Relaxed structures from a DFT study of Mo on Si's site at the C core of the basal 30° Shockley partial in SiC (P63mc)

They can include metastable forms and reference structures, such as a clean host or a free molecule. Learned potentials proposed many of the starting structures, and made any amorphous part.

The defect in the dipole's cell (C448MoSi447, charge +1, net moment 1 μB), relaxed in r2SCAN:
896
Lattice="19.1785 -20.1684 -0.681 18.2296 20.1684 0.7312 0 0 12.3107" pbc="T T T"
Si 17.155 0.31 0.036
Si 20.821 -2.199 0.136
C 15.402 -0.331 0.091
Si 11.919 0.228 0.066
C 17.267 -17.956 0.19
Si 20.825 -17.33 0.192
C 20.882 -15.44 0.248
C 20.898 -5.352 0.244
Si 19.107 -4.728 0.231
C 19.054 -2.833 0.161
C 24.433 -2.799 0.187
Si 15.498 -2.223 0.195
Si 26.209 -2.136 0.199
C 15.55 -15.433 0.285
Si 19.107 -14.807 0.259
C 19.138 -12.912 0.291
C 24.495 -12.921 0.316
Si 15.583 -12.287 0.325
Si 20.921 -12.286 0.292
C 15.592 -10.402 0.325
C 20.931 -10.396 0.304
Si 17.368 -9.771 0.303
Si 22.711 -9.759 0.325
C 17.362 -7.878 0.285
C 22.706 -7.859 0.319
Si 15.583 -7.262 0.299
Si 20.918 -7.242 0.285
C 15.564 -5.376 0.272
Si 13.785 -4.759 0.311
Si 24.473 -4.694 0.28
C 13.746 -2.865 0.275
Si 10.254 -2.318 0.332
C 13.804 -12.902 0.364
Si 26.282 -12.298 0.365
C 10.257 -10.388 0.427
C 26.285 -10.399 0.388
Si 12.036 -9.774 0.375
C 12.033 -7.89 0.356
Si 10.253 -7.286 0.415
Si 26.284 -7.209 0.395
C 10.25 -5.41 0.418
C 26.281 -5.298 0.361
Si 28.069 -9.764 0.456
C 28.066 -7.855 0.48
Si 8.48 -4.786 0.49
Si 29.894 -4.697 0.545
C 8.489 -2.899 0.523
Si 8.654 0.216 0.542
C 31.672 -5.35 0.598
C 29.939 -2.801 0.605
Si 4.993 -2.223 0.642
C 3.217 -2.843 0.661
Si 31.752 -2.191 0.69
C 5.07 -0.326 0.738
C 31.879 -0.296 0.836
Si 3.316 0.313 0.77
Si 35.417 0.322 0.835
Si 30.141 0.345 0.91
C 3.418 2.204 0.869
Si 6.993 2.813 0.929
C 8.823 2.165 1.035
C 30.202 2.243 1.025
Si 33.736 2.846 0.961
C 7.077 4.696 0.999
Si 5.284 5.349 0.966
Si 28.48 2.973 1.143
Si 32.015 5.376 1.07
C 10.695 7.222 1.137
C 28.49 4.829 1.164
Si 10.72 5.319 1.163
Si 26.71 5.422 1.242
C 26.708 7.3 1.232
Si 12.48 7.862 1.216
Si 28.487 7.906 1.173
C 12.466 9.757 1.222
Si 24.927 10.4 1.227
C 24.928 12.283 1.221
C 25 2.254 1.317
C 12.508 4.683 1.276
C 23.184 4.754 1.324
Si 16.085 5.352 1.337
Si 21.407 5.374 1.346
C 16.054 7.247 1.291
C 21.385 7.266 1.312
Si 17.832 7.878 1.309
Si 23.155 7.898 1.286
C 17.818 9.766 1.295
C 23.15 9.778 1.266
Si 14.251 10.393 1.266
Si 19.598 10.4 1.293
C 14.253 12.292 1.284
C 19.603 12.294 1.299
Si 12.472 12.925 1.251
Si 17.827 12.916 1.308
Si 23.158 12.909 1.268
C 17.851 14.806 1.338
C 23.173 14.794 1.297
Si 16.079 15.439 1.338
Si 21.407 15.431 1.333
Si 25.075 0.354 1.439
C 14.377 2.188 1.446
C 19.712 2.216 1.432
Si 12.584 2.788 1.4
Si 17.928 2.838 1.434
Si 23.226 2.866 1.374
C 17.869 4.726 1.365
C 16.13 17.334 1.399
Si 17.919 17.964 1.414
C 23.344 -0.296 1.529
Si 19.813 0.321 1.539
C 17.999 19.86 1.492
C 18.064 -0.321 1.579
Si 14.474 0.293 1.612
C 19.926 -17.958 1.717
Si 18.161 -17.327 1.737
C 16.397 -2.846 1.734
C 21.731 -2.821 1.697
Si 18.155 -2.211 1.689
Si 23.503 -2.18 1.691
C 12.68 -0.364 1.708
C 18.212 -15.438 1.793
Si 16.442 -14.804 1.824
Si 21.783 -14.811 1.797
C 21.815 -12.914 1.829
Si 18.249 -12.288 1.835
C 18.259 -10.4 1.84
Si 20.037 -9.766 1.839
C 14.695 -7.879 1.847
C 20.031 -7.87 1.826
Si 18.248 -7.252 1.818
C 18.227 -5.364 1.782
C 23.582 -5.333 1.821
Si 16.444 -4.741 1.794
Si 21.783 -4.716 1.777
C 27.207 -2.72 1.818
Si 12.839 -2.246 1.812
C 16.469 -12.911 1.855
Si 12.923 -12.274 1.914
Si 23.6 -12.288 1.853
C 12.927 -10.396 1.906
C 23.608 -10.394 1.871
Si 14.702 -9.771 1.867
Si 25.391 -9.755 1.918
C 25.387 -7.846 1.923
Si 12.914 -7.267 1.883
Si 23.597 -7.228 1.863
C 12.895 -5.378 1.867
Si 11.115 -4.76 1.941
Si 27.191 -4.653 1.906
C 11.07 -2.827 1.945
Si 9.364 -9.774 1.974
C 9.362 -7.896 1.96
Si 7.589 -7.275 2.019
Si 28.965 -7.221 2.037
C 7.598 -5.396 2.039
C 28.975 -5.317 2.053
Si 5.838 -4.749 2.099
Si 7.667 -2.256 2.103
Si 29.051 -2.158 2.145
Si 32.58 -4.721 2.161
C 5.878 -2.848 2.154
C 32.631 -2.824 2.228
Si 2.343 -2.209 2.211
C 7.835 -0.341 2.173
Si 34.429 -2.2 2.265
C 2.416 -0.313 2.287
Si 0.661 0.32 2.312
Si 6.014 0.293 2.265
Si 27.636 0.552 2.348
C 34.519 -0.305 2.364
Si 32.76 0.33 2.401
C 6.114 2.18 2.442
Si 4.326 2.826 2.427
C 29.274 -0.293 2.455
C 32.843 2.22 2.495
C 4.387 4.716 2.488
Si 31.091 2.862 2.566
C 9.797 4.662 2.646
C 31.124 4.752 2.615
Si 7.997 5.32 2.567
C 8.007 7.226 2.587
C 27.621 2.37 2.706
Si 9.819 2.761 2.666
Si 29.369 5.42 2.695
C 29.376 7.298 2.703
Si 9.792 7.859 2.664
C 9.787 9.759 2.686
Si 25.853 2.919 2.826
C 25.828 4.793 2.799
Si 13.409 5.337 2.817
Si 24.056 5.398 2.847
C 13.379 7.234 2.771
C 24.044 7.284 2.822
Si 15.16 7.87 2.818
Si 20.496 7.886 2.849
Si 25.818 7.905 2.777
C 15.145 9.761 2.811
C 20.486 9.772 2.831
C 25.815 9.78 2.758
Si 11.57 10.397 2.751
Si 16.927 10.397 2.832
Si 22.263 10.403 2.809
C 11.569 12.302 2.775
C 16.932 12.292 2.843
C 22.267 12.292 2.809
Si 15.153 12.917 2.832
Si 20.494 12.915 2.838
C 11.626 2.137 2.912
C 22.36 2.231 2.933
C 15.199 4.715 2.88
C 20.53 4.737 2.898
Si 18.75 5.363 2.896
C 18.722 7.256 2.855
C 15.177 14.809 2.862
C 20.515 14.803 2.867
Si 18.747 15.436 2.886
C 18.793 17.331 2.943
C 26.056 -0.246 2.992
Si 22.45 0.336 3.049
C 17.053 2.206 2.986
Si 15.264 2.827 2.97
Si 20.583 2.849 2.957
C 15.413 -0.336 3.141
C 20.703 -0.311 3.097
Si 17.161 0.31 3.096
C 19.052 -2.833 3.242
Si 20.818 -2.198 3.216
C 17.266 -17.956 3.267
Si 20.827 -17.331 3.268
C 20.883 -15.441 3.326
Si 19.107 -14.807 3.337
C 15.565 -5.376 3.347
C 20.897 -5.352 3.323
Si 19.106 -4.729 3.31
C 13.748 -2.87 3.336
C 24.449 -2.786 3.264
Si 15.499 -2.226 3.262
Si 26.237 -2.116 3.282
Si 11.803 0.249 3.304
C 15.55 -15.433 3.362
C 13.805 -12.902 3.442
C 19.138 -12.912 3.368
C 24.497 -12.921 3.392
Si 15.583 -12.287 3.401
Si 20.921 -12.287 3.37
C 15.592 -10.402 3.4
C 20.93 -10.397 3.381
Si 17.368 -9.771 3.38
Si 22.711 -9.76 3.403
C 12.033 -7.89 3.433
C 17.363 -7.879 3.361
C 22.705 -7.861 3.397
Si 15.584 -7.262 3.377
Si 20.918 -7.243 3.364
C 26.283 -5.298 3.437
Si 13.786 -4.762 3.385
Si 24.48 -4.688 3.357
C 10.256 -10.387 3.504
C 26.287 -10.401 3.465
Si 12.036 -9.774 3.451
Si 28.069 -9.763 3.534
Si 10.253 -7.286 3.484
Si 26.284 -7.208 3.472
C 10.248 -5.412 3.488
C 28.066 -7.854 3.558
Si 8.476 -4.789 3.578
Si 29.893 -4.698 3.628
C 8.475 -2.908 3.633
Si 10.233 -2.316 3.592
C 31.672 -5.35 3.676
C 3.219 -2.842 3.731
C 29.935 -2.803 3.695
Si 4.996 -2.221 3.712
Si 31.747 -2.186 3.775
C 5.081 -0.324 3.78
Si 3.322 0.312 3.827
Si 8.602 0.27 3.831
C 31.859 -0.293 3.932
Si 35.418 0.322 3.913
C 3.42 2.203 3.944
Si 30.101 0.353 4.006
Si 7.032 2.81 4.019
Si 33.736 2.847 4.038
Si 5.293 5.348 4.043
C 8.815 2.146 4.085
C 30.204 2.241 4.11
C 7.08 4.699 4.076
Si 32.016 5.376 4.147
Si 7.107 7.866 4.122
C 10.223 -0.504 4.154
Si 28.474 2.929 4.23
C 28.486 4.805 4.245
Si 10.709 5.312 4.217
C 10.693 7.219 4.211
C 12.508 4.691 4.343
Si 26.713 5.417 4.32
C 26.709 7.297 4.31
Si 12.477 7.86 4.293
Si 28.487 7.908 4.25
C 12.466 9.756 4.3
C 23.15 9.779 4.343
Si 14.251 10.393 4.344
Si 24.927 10.401 4.303
C 24.929 12.284 4.296
Si 12.472 12.925 4.329
Si 23.158 12.91 4.342
C 25 2.263 4.391
Si 12.555 2.8 4.446
Si 23.228 2.867 4.449
C 17.869 4.726 4.444
C 23.184 4.755 4.402
Si 16.084 5.352 4.417
Si 21.408 5.375 4.423
C 16.054 7.247 4.369
C 21.385 7.267 4.39
Si 17.831 7.878 4.387
Si 23.155 7.898 4.363
C 17.819 9.767 4.373
Si 19.598 10.4 4.371
C 14.253 12.292 4.362
C 19.603 12.294 4.377
Si 17.827 12.916 4.386
C 17.851 14.805 4.416
C 23.174 14.796 4.368
Si 16.08 15.439 4.416
Si 21.408 15.432 4.408
Si 25.115 0.371 4.499
C 14.368 2.192 4.506
C 19.711 2.216 4.513
Si 17.927 2.837 4.515
C 16.131 17.334 4.476
Si 17.919 17.964 4.492
C 23.365 -0.288 4.589
Si 19.804 0.32 4.619
C 17.999 19.859 4.57
C 18.047 -0.32 4.661
Si 14.546 0.296 4.671
C 19.927 -17.96 4.793
Si 18.161 -17.329 4.814
C 16.387 -2.843 4.814
C 21.736 -2.819 4.772
Si 18.148 -2.21 4.768
Si 23.508 -2.172 4.764
C 12.854 -0.366 4.756
C 18.212 -15.439 4.87
Si 16.442 -14.804 4.901
Si 21.783 -14.809 4.875
C 16.468 -12.911 4.932
C 21.815 -12.912 4.906
Si 18.248 -12.288 4.912
Si 23.601 -12.29 4.93
C 18.258 -10.4 4.918
C 23.608 -10.395 4.949
Si 14.707 -9.777 4.945
Si 20.036 -9.766 4.917
C 14.706 -7.893 4.925
C 20.029 -7.87 4.904
Si 18.246 -7.252 4.895
Si 23.597 -7.228 4.939
C 12.928 -5.418 4.944
C 18.224 -5.363 4.86
C 23.583 -5.334 4.896
Si 16.439 -4.739 4.872
Si 21.785 -4.715 4.854
C 27.198 -2.73 4.899
Si 12.878 -2.264 4.882
Si 12.923 -12.273 4.991
C 12.928 -10.395 4.984
Si 25.391 -9.756 4.994
C 9.365 -7.888 5.038
C 25.388 -7.846 5
Si 12.931 -7.287 4.961
Si 11.156 -4.838 5.015
Si 27.188 -4.656 4.984
C 11.169 -3.007 5.015
Si 9.366 -9.77 5.052
Si 7.588 -7.278 5.097
Si 28.965 -7.223 5.115
C 7.59 -5.403 5.118
C 28.973 -5.321 5.132
Si 5.827 -4.756 5.178
Si 32.582 -4.722 5.238
C 5.842 -2.868 5.234
Si 7.6 -2.252 5.186
Si 29.022 -2.146 5.224
C 32.635 -2.828 5.303
Si 2.35 -2.209 5.287
Si 34.431 -2.2 5.342
C 7.612 -0.355 5.273
C 2.433 -0.313 5.361
C 34.525 -0.306 5.439
Si 0.668 0.318 5.388
Si 5.924 0.303 5.356
C 29.161 -0.262 5.516
Si 32.772 0.332 5.47
C 6.096 2.189 5.514
Si 4.324 2.834 5.503
C 32.847 2.222 5.572
Si 31.095 2.865 5.64
C 4.384 4.721 5.564
Si 8 5.315 5.639
Si 9.805 2.745 5.685
C 9.797 4.655 5.711
C 31.126 4.753 5.691
C 8.007 7.224 5.666
Si 9.791 7.855 5.739
C 27.592 2.374 5.779
Si 29.371 5.422 5.764
C 13.376 7.231 5.849
C 29.377 7.299 5.778
C 9.787 9.757 5.763
C 25.816 9.782 5.835
Si 11.57 10.396 5.829
C 10.245 -0.515 5.893
Si 25.839 2.93 5.901
C 25.822 4.8 5.879
Si 13.4 5.331 5.893
Si 24.053 5.402 5.925
C 18.723 7.257 5.933
C 24.042 7.286 5.9
Si 15.157 7.869 5.896
Si 20.497 7.886 5.927
Si 25.818 7.906 5.854
C 15.144 9.76 5.889
C 20.487 9.772 5.909
Si 16.927 10.396 5.909
Si 22.263 10.404 5.886
C 11.569 12.301 5.853
C 16.931 12.292 5.921
C 22.268 12.294 5.886
Si 15.153 12.916 5.91
Si 20.495 12.916 5.915
C 15.178 14.807 5.94
C 20.517 14.804 5.944
C 25.949 -0.284 6.048
C 11.641 2.156 5.968
C 22.364 2.231 6.01
Si 15.245 2.825 6.042
Si 20.586 2.848 6.034
C 15.193 4.714 5.958
C 20.532 4.737 5.975
Si 18.752 5.363 5.973
Si 18.748 15.437 5.963
C 18.796 17.332 6.02
Si 22.462 0.336 6.117
Si 27.59 0.556 6.143
C 17.041 2.207 6.065
C 15.4 -0.33 6.248
C 20.712 -0.311 6.169
Si 11.871 0.263 6.205
Si 17.153 0.311 6.192
C 17.266 -17.956 6.345
Si 20.824 -17.331 6.345
C 19.055 -2.834 6.316
C 24.433 -2.799 6.343
Si 20.821 -2.199 6.291
C 15.55 -15.433 6.44
C 20.882 -15.441 6.402
Si 19.107 -14.807 6.414
C 19.138 -12.912 6.446
Si 20.921 -12.287 6.447
C 17.362 -7.878 6.441
Si 20.918 -7.243 6.441
C 15.563 -5.375 6.428
C 20.898 -5.352 6.399
Si 19.107 -4.729 6.386
Si 24.474 -4.694 6.436
C 13.745 -2.862 6.432
Si 15.496 -2.221 6.351
Si 26.209 -2.136 6.354
C 13.804 -12.902 6.52
C 24.499 -12.926 6.47
Si 15.583 -12.287 6.48
C 15.592 -10.402 6.481
C 20.931 -10.396 6.459
C 26.286 -10.403 6.543
Si 12.036 -9.775 6.531
Si 17.368 -9.771 6.458
Si 22.711 -9.76 6.48
C 12.033 -7.892 6.511
C 22.706 -7.86 6.475
Si 15.583 -7.261 6.454
C 26.281 -5.299 6.516
Si 13.784 -4.758 6.467
Si 10.25 -2.321 6.486
C 10.257 -10.389 6.582
Si 28.069 -9.766 6.611
C 28.066 -7.856 6.636
Si 10.254 -7.287 6.571
Si 26.284 -7.209 6.55
C 10.25 -5.413 6.573
Si 8.479 -4.789 6.643
Si 29.894 -4.698 6.701
C 8.486 -2.91 6.676
Si 8.662 0.24 6.726
C 31.672 -5.35 6.754
C 3.216 -2.845 6.815
C 29.939 -2.801 6.76
Si 4.991 -2.225 6.795
Si 31.752 -2.191 6.845
C 5.065 -0.329 6.888
Si 3.315 0.312 6.922
C 31.879 -0.296 6.992
Si 35.417 0.322 6.991
C 3.414 2.203 7.018
Si 30.142 0.345 7.066
C 8.838 2.109 7.119
Si 7.038 2.788 7.08
Si 33.736 2.846 7.116
Si 5.295 5.341 7.118
C 30.202 2.243 7.181
C 7.086 4.684 7.151
Si 32.015 5.376 7.225
Si 7.107 7.864 7.197
Si 28.48 2.973 7.298
C 28.49 4.829 7.319
Si 10.7 5.301 7.285
C 10.689 7.212 7.288
Si 28.487 7.906 7.328
C 12.498 4.685 7.426
Si 26.71 5.422 7.397
C 16.054 7.247 7.446
C 26.708 7.3 7.387
Si 12.474 7.857 7.369
Si 23.155 7.898 7.441
C 12.464 9.754 7.377
C 23.15 9.778 7.421
Si 14.249 10.392 7.421
Si 19.598 10.4 7.449
Si 24.927 10.4 7.382
C 14.253 12.291 7.439
C 24.928 12.282 7.375
Si 12.472 12.924 7.406
Si 23.157 12.908 7.422
C 23.172 14.792 7.45
C 25 2.254 7.473
Si 12.53 2.79 7.52
Si 23.227 2.866 7.53
C 17.869 4.727 7.52
C 23.184 4.754 7.48
Si 16.084 5.353 7.491
Si 21.408 5.374 7.502
C 21.385 7.266 7.468
Si 17.831 7.878 7.465
C 17.818 9.766 7.451
C 19.603 12.294 7.454
Si 17.827 12.916 7.464
C 17.851 14.805 7.493
Si 16.079 15.439 7.494
Si 21.407 15.43 7.488
Si 25.076 0.354 7.594
C 14.343 2.19 7.588
C 19.712 2.216 7.587
Si 17.928 2.838 7.587
C 16.13 17.334 7.554
Si 17.918 17.964 7.569
C 17.999 19.859 7.646
C 18.064 -0.322 7.734
C 23.345 -0.296 7.684
Si 19.813 0.321 7.694
Si 18.155 -2.211 7.843
Si 23.503 -2.18 7.847
Si 14.459 0.297 7.76
C 19.925 -17.958 7.871
Si 18.16 -17.327 7.892
C 18.212 -15.438 7.948
C 18.227 -5.364 7.937
Si 16.444 -4.741 7.948
Si 21.783 -4.717 7.932
C 16.398 -2.847 7.888
C 21.732 -2.822 7.853
C 12.665 -0.351 7.851
Si 16.442 -14.804 7.979
Si 21.783 -14.812 7.95
C 16.469 -12.912 8.01
C 21.815 -12.914 7.983
Si 18.249 -12.288 7.99
Si 23.6 -12.29 8.005
C 18.259 -10.4 7.995
C 23.608 -10.395 8.025
Si 14.702 -9.771 8.022
Si 20.037 -9.766 7.994
C 14.695 -7.88 8.002
C 20.031 -7.871 7.981
Si 12.914 -7.268 8.038
Si 18.248 -7.252 7.973
Si 23.597 -7.228 8.018
C 12.895 -5.38 8.021
C 23.582 -5.333 7.977
C 27.207 -2.721 7.973
Si 12.832 -2.237 7.961
Si 12.923 -12.274 8.069
C 12.927 -10.396 8.061
Si 9.364 -9.774 8.129
Si 25.39 -9.756 8.071
C 9.362 -7.897 8.115
C 25.387 -7.846 8.078
Si 11.115 -4.761 8.095
Si 27.191 -4.653 8.061
C 11.068 -2.831 8.101
Si 7.589 -7.277 8.174
Si 28.965 -7.222 8.192
C 7.596 -5.4 8.194
C 28.975 -5.318 8.208
Si 5.834 -4.755 8.254
Si 32.58 -4.721 8.316
C 5.869 -2.861 8.309
Si 7.655 -2.276 8.252
Si 29.051 -2.158 8.3
C 7.806 -0.391 8.313
C 32.631 -2.825 8.383
Si 2.342 -2.21 8.365
Si 34.429 -2.2 8.421
C 2.415 -0.314 8.441
Si 6.007 0.28 8.413
C 34.519 -0.305 8.519
Si 0.66 0.319 8.467
Si 27.636 0.552 8.504
C 29.274 -0.293 8.611
Si 32.76 0.33 8.557
C 6.098 2.171 8.576
Si 4.322 2.822 8.572
C 4.386 4.714 8.639
C 32.843 2.22 8.651
Si 9.765 2.721 8.733
Si 31.091 2.862 8.722
Si 7.992 5.312 8.714
C 8.004 7.221 8.744
C 9.785 4.639 8.786
C 31.124 4.752 8.77
Si 9.787 7.85 8.813
C 9.786 9.753 8.842
C 27.621 2.37 8.861
Si 29.369 5.42 8.85
C 13.375 7.231 8.925
C 29.376 7.298 8.859
Si 25.818 7.905 8.933
C 25.815 9.779 8.913
Si 11.569 10.393 8.906
C 11.569 12.299 8.931
Si 25.853 2.919 8.982
C 15.194 4.713 9.032
C 25.828 4.793 8.955
Si 13.402 5.333 8.963
Si 24.056 5.398 9.002
C 18.722 7.256 9.01
C 24.044 7.284 8.978
Si 15.158 7.868 8.973
Si 20.496 7.886 9.004
C 15.144 9.759 8.967
C 20.486 9.772 8.986
Si 16.927 10.396 8.987
Si 22.262 10.403 8.964
C 16.931 12.292 8.998
C 22.267 12.292 8.964
Si 15.152 12.916 8.988
Si 20.494 12.915 8.993
C 15.177 14.808 9.018
C 20.515 14.802 9.022
Si 18.747 15.436 9.041
C 26.056 -0.246 9.147
C 11.599 2.135 9.075
C 17.048 2.205 9.134
C 22.36 2.231 9.088
Si 15.257 2.824 9.107
Si 20.583 2.849 9.111
C 20.53 4.737 9.053
Si 18.75 5.363 9.051
C 18.792 17.33 9.098
Si 17.159 0.309 9.247
Si 22.45 0.336 9.204
C 15.411 -0.337 9.288
C 20.703 -0.311 9.251
C 17.267 -17.956 9.422
Si 20.825 -17.331 9.422
C 19.053 -2.834 9.397
C 24.449 -2.786 9.419
Si 15.498 -2.226 9.414
Si 20.818 -2.198 9.371
Si 26.237 -2.116 9.438
Si 11.797 0.246 9.449
C 15.551 -15.433 9.517
C 20.883 -15.441 9.48
Si 19.107 -14.807 9.491
C 19.138 -12.912 9.524
C 24.495 -12.922 9.547
Si 20.921 -12.287 9.524
C 20.93 -10.397 9.536
Si 17.368 -9.771 9.535
C 17.363 -7.879 9.517
Si 15.584 -7.262 9.532
Si 20.918 -7.243 9.519
C 15.565 -5.376 9.502
C 20.897 -5.353 9.478
Si 13.786 -4.762 9.537
Si 19.106 -4.729 9.465
Si 24.48 -4.688 9.513
C 13.747 -2.871 9.484
C 13.805 -12.902 9.597
Si 15.583 -12.287 9.556
Si 26.281 -12.299 9.592
C 15.592 -10.402 9.555
C 26.285 -10.4 9.619
Si 12.036 -9.774 9.607
Si 22.711 -9.76 9.558
C 12.033 -7.891 9.588
C 22.705 -7.861 9.552
Si 10.253 -7.288 9.639
Si 26.284 -7.209 9.626
C 10.248 -5.414 9.644
C 26.283 -5.299 9.592
C 10.256 -10.387 9.66
Si 28.069 -9.766 9.688
C 28.066 -7.856 9.713
Si 8.476 -4.795 9.733
Si 10.229 -2.321 9.744
C 31.672 -5.351 9.832
Si 29.893 -4.699 9.783
C 8.472 -2.918 9.788
C 3.216 -2.844 9.887
C 29.935 -2.803 9.85
Si 4.992 -2.226 9.865
Si 31.747 -2.186 9.93
C 5.074 -0.328 9.935
Si 8.562 0.214 9.939
Si 3.318 0.311 9.981
C 31.859 -0.293 10.088
Si 35.419 0.322 10.069
C 8.727 2.077 10.116
C 3.418 2.202 10.096
Si 6.988 2.799 10.148
Si 30.101 0.353 10.161
Si 33.736 2.847 10.193
C 7.072 4.691 10.228
Si 5.285 5.348 10.194
C 10.212 -0.501 10.301
C 30.204 2.241 10.265
Si 10.705 5.293 10.346
Si 32.016 5.376 10.302
Si 28.475 2.929 10.385
C 28.486 4.805 10.401
C 10.686 7.204 10.366
Si 12.477 7.852 10.449
Si 28.487 7.908 10.406
C 25 2.263 10.547
C 12.505 4.686 10.5
Si 26.713 5.417 10.475
C 16.053 7.245 10.524
C 21.385 7.266 10.545
C 26.709 7.297 10.465
Si 17.831 7.877 10.542
Si 23.155 7.898 10.518
C 12.463 9.75 10.455
C 17.818 9.766 10.528
C 23.15 9.778 10.498
Si 14.249 10.39 10.499
Si 19.597 10.4 10.527
Si 24.927 10.401 10.459
C 14.252 12.29 10.517
C 19.603 12.293 10.532
C 24.929 12.284 10.453
Si 12.472 12.924 10.484
Si 17.827 12.916 10.542
Si 23.157 12.908 10.498
C 23.172 14.791 10.524
Si 12.584 2.798 10.582
Si 23.227 2.867 10.604
C 17.867 4.725 10.598
C 23.184 4.755 10.557
Si 16.082 5.35 10.569
Si 21.408 5.375 10.578
C 17.852 14.805 10.572
Si 16.08 15.439 10.572
Si 21.407 15.43 10.564
C 16.131 17.334 10.632
Si 17.919 17.964 10.647
C 23.365 -0.288 10.745
Si 25.115 0.371 10.655
C 14.384 2.186 10.652
C 19.709 2.216 10.666
Si 17.925 2.836 10.665
C 18 19.859 10.726
C 18.046 -0.32 10.814
Si 14.55 0.289 10.82
Si 19.803 0.32 10.773
C 19.929 -17.959 10.95
C 21.736 -2.819 10.927
Si 18.148 -2.21 10.922
Si 23.508 -2.173 10.919
C 12.858 -0.38 10.9
Si 18.161 -17.329 10.97
C 18.212 -15.439 11.026
Si 21.779 -14.808 11.03
C 18.223 -5.363 11.015
Si 16.439 -4.739 11.027
Si 21.785 -4.715 11.009
C 16.386 -2.843 10.967
Si 12.883 -2.273 11.032
Si 16.442 -14.804 11.057
C 16.469 -12.911 11.088
C 21.813 -12.912 11.062
Si 12.923 -12.273 11.146
Si 18.248 -12.288 11.068
Si 23.599 -12.288 11.085
C 12.928 -10.395 11.139
C 18.258 -10.4 11.073
C 23.608 -10.394 11.104
Si 14.707 -9.777 11.1
Si 20.036 -9.766 11.072
Si 25.391 -9.755 11.149
C 14.705 -7.892 11.08
C 20.029 -7.87 11.059
Si 12.93 -7.287 11.115
Si 18.246 -7.252 11.051
Si 23.597 -7.228 11.094
C 12.928 -5.416 11.098
C 23.583 -5.333 11.051
Si 27.188 -4.656 11.139
C 27.198 -2.731 11.054
Si 9.366 -9.77 11.207
C 9.365 -7.888 11.194
C 25.388 -7.846 11.155
Si 11.155 -4.838 11.171
C 11.168 -3.002 11.171
Si 7.588 -7.278 11.254
Si 28.965 -7.223 11.27
C 7.59 -5.402 11.276
C 28.973 -5.321 11.287
Si 5.825 -4.76 11.333
Si 7.594 -2.267 11.339
Si 32.582 -4.723 11.393
C 5.838 -2.871 11.39
Si 2.35 -2.209 11.444
Si 29.022 -2.146 11.379
C 7.603 -0.37 11.423
C 32.636 -2.828 11.459
Si 34.431 -2.2 11.497
C 2.434 -0.313 11.519
Si 0.669 0.318 11.545
Si 5.915 0.297 11.509
C 34.525 -0.306 11.594
Si 32.772 0.332 11.625
C 29.161 -0.262 11.671
C 6.088 2.186 11.669
C 32.847 2.222 11.728
Si 4.314 2.834 11.658
C 4.381 4.722 11.719
Mo 9.844 2.674 11.776
Si 31.095 2.865 11.796
C 31.126 4.753 11.847
Si 7.963 5.332 11.791
C 7.998 7.232 11.821
C 27.591 2.374 11.934
C 9.772 4.695 11.903
Si 29.371 5.422 11.919
C 29.377 7.299 11.933
Si 9.789 7.852 11.896
C 9.786 9.753 11.918
C 10.256 -0.488 12.029
C 25.822 4.8 12.034
C 13.376 7.228 12.005
Si 25.818 7.906 12.01
C 15.144 9.759 12.044
C 25.816 9.782 11.991
Si 11.569 10.394 11.984
Si 22.263 10.403 12.042
C 11.569 12.3 12.008
C 22.268 12.293 12.042
Si 25.839 2.93 12.056
C 15.194 4.711 12.113
C 20.531 4.737 12.13
Si 13.403 5.329 12.05
Si 18.751 5.362 12.128
Si 24.053 5.402 12.08
C 18.723 7.256 12.087
C 24.042 7.286 12.055
Si 15.158 7.867 12.051
Si 20.496 7.886 12.082
C 20.486 9.772 12.064
Si 16.927 10.395 12.065
C 16.931 12.291 12.076
Si 15.153 12.916 12.065
Si 20.495 12.916 12.071
C 15.178 14.807 12.095
C 20.517 14.803 12.1
Si 18.748 15.437 12.119
C 25.949 -0.284 12.204
C 11.786 2.109 12.152
C 17.046 2.205 12.219
C 22.363 2.231 12.165
Si 15.255 2.822 12.197
Si 20.584 2.848 12.189
C 18.796 17.332 12.176
C 20.71 -0.311 12.324
Si 22.461 0.336 12.272
Si 27.59 0.555 12.298
